Calculated properties

crystal, symmetry, system, method, work function [eV]
IrZrSi (101) surface, Pnma, ZrSi termination above Zr, DFT-r2SCAN, 3.67